DFT results

Within r²SCAN, the (11-20) surface of CaCu3 (R-3m) (6.2 Å film) is found to have a surface energy of 1.18 J/m².
Within GGA-PBEsol, the (010) surface of Sc3InGaN5 (Imm2) (4.5 Å film) is found to have a surface energy of 1.01 J/m².
The (0001) surface of Ca3Mg4 (P63/m) (8.2 Å film) was studied in HSE (remark: doubtful: it includes the strain energy of another functional's geometry), where its surface energy equals 0.54 J/m².
Within r²SCAN, the (001) surface plane of Pt3Sn4 (C2/m) (t_film = 5.4 Å) is found to have a surface energy of 0.77 J/m².